Computed values

MgCdPt4Ga2 in Cmmm was studied in rev-vdW-DF2, where its enthalpy of formation equals -0.55 eV atom⁻¹.
the (11-20) rhombohedral BaSrNCl surface in R3m (7.9 Å film) was studied in DFT (r2SCAN), where its surface formation energy equals 0.57 J m⁻².
A neutral C vacancy (site 3 of 3) in Nb2VWC3 in R3m (28-atom cell) was studied in HSEsol, where its N(E) within ~0.4 eV of EF equals 0.424 states/eV per atom.
Within LAK, SnGeSi2O8 in P1 (remark: doubtful) is found to have a mh* (harmonic average over directions) of 2.901 m₀.